compound	space group	case	theory	remark	result
α-quartz silicon dioxide	P3_221, trigonal	tin–aluminum complex (Sn_Si–Al_Si), total magnetic moment 1 μB for q = 0 and 0 μB for q = -1	HISS	the pair isn't bound at some charges	mass-weighted displacement ΔQ between charge states 0 and -1 2.93 amu^½ Å; max. atomic displacement, 0/-1 0.19 Å
wurtzite gallium(III) nitride	P6_3mc, hexagonal	tantalum interstitial, μ_tot(q = +2) = 1 μB, μ_tot(q = +1) = 0 μB, q = +2 in a metastable atomic configuration	DD-r2SCAN	the same atoms are lower as another defect	mass-weighted displacement ΔQ between charge states +2 and +1 6.42 amu^½ Å; max. atomic displacement, +2/+1 0.42 Å
diamond cubic Si	Fd-3m	Bi on Si's site next to interstitial Si, net spin 0 μB at charge +1 and 1 μB at charge 0, in a metastable form at charge 0	HSE06	-	mass-weighted displacement ΔQ between charge states +1 and 0 1.26 amu^½ Å; max. atomic displacement, +1/0 0.09 Å
C-type yttria	-	vanadium substituting for yttrium, Y site with 6 O ligands, mean bond length 2.28 Å, net spin moment 0 μB when the charge is +2 and 1 μB when it is +1	r²SCAN	-	mass-weighted displacement ΔQ between charge states +2 and +1 2.71 amu^½ Å; max. atomic displacement, +2/+1 0.15 Å